DFT (r2SCAN) predicts that ScZrW3C5 in P3m1, no. 156 has a ΔEf of -0.42 eV per atom. DFT (r2SCAN) gives CoNiBeSi in P4/nmm a mass density of 6.66 g/cm3, a cohesive energy of the solid of 4.97 eV per atom and a density of states at the Fermi level of 0.332 per eV per atom. r2SCAN+rVV10 gives Ca2Th5N6Cl2F4 in R-3m, no. 166 a B0 of 74 GPa. r2SCANh gives Os3As2S4 in P21/c a ΔEf of -0.41 eV per atom. DFT (r2SCAN) gives TlScHfSe4 in Pnma, no. 62 a rigidity modulus of 29 GPa and a Young's modulus E of 73 GPa. DFT (r2SCAN) gives potassium metasilicate (K2SiO3) in Cmcm, no. 63 a ΔEf of -2.52 eV per atom. When K2SiO3 (phase not stated) is measured, the formation enthalpy is -1548.1 kJ/mol (single crystal, 298.15 K, HF solution calorimetry). DFT (r2SCAN) gives TaPt5Be in P4/mmm, no. 123 a ΔEf of -0.73 eV per atom. DFT (r2SCAN) gives the (0001) surface of Ta3C2 in R3m, no. 160 a surface energy σ of 2.86 J m-2. DFT (r2SCAN) predicts that the (3-2-11) surface of Th2Rh12As7 in P-3, no. 147 has a work function of 4.35 eV. DFT (r2SCAN) gives the (110) surface of ThZr2N4 in Cmcm, no. 63 a surface energy σ of 1.54 J m-2. HSE06, as a correction to r2SCAN+rVV10 predicts that the (010) surface of HfRe2N6 in C2/c, no. 15 (remark: a learned potential puts a cut that couldn't be used 0.29 J/m² lower) has an ionisation energy (IE) of the most stable crystal face calculated with HSE06 of 7.87 eV and a depth of the HSE06 conduction band minimum below the vacuum level of 6.02 eV. DFT (r2SCAN) predicts that LuOF in R-3m has a calculated E_gap of 5.73 eV.